DFT results

* ThZnAsN (P6_3mc, No. 186): HSE06+D3 enthalpy of formation -1.23 eV per atom
* GaZrSbO6 (P312, No. 149): r²SCAN enthalpy of formation -2.40 eV per atom
* TlPd2S3 (P-3m1, No. 164): r²SCAN+rVV10 enthalpy of formation -0.45 eV per atom
* TlOCl (thallium(III) oxychloride) (Aem2, No. 39): r²SCAN+rVV10 enthalpy of formation -0.80 eV per atom
* K2TaF7 (P21/c): r²SCAN enthalpy of formation -3.47 eV per atom
* Ba2BiInO6 (C2/m, No. 12): r²SCAN enthalpy of formation -2.14 eV per atom
* Tl2ThF6 (P-62m, No. 189): r²SCAN enthalpy of formation -3.35 eV per atom
* RaWS4 (I-4, No. 82): r²SCAN+rVV10 enthalpy of formation -1.25 eV per atom
* SrLaAlO4 (LSAO) (Cmcm, No. 63): r²SCAN enthalpy of formation -3.44 eV per atom
* KCoS2 (P-3m1, No. 164): r²SCAN+rVV10 enthalpy of formation -0.82 eV per atom
* Mg3(BO3)2 (trimagnesium diborate) (Pnnm, No. 58): r²SCAN enthalpy of formation -2.88 eV per atom
* cubic perovskite strontium metasilicate: r²SCAN enthalpy of formation -2.99 eV per atom [measured: SrSiO3 (C2/c): formation enthalpy = -1633.9 kJ/mol (298 K)]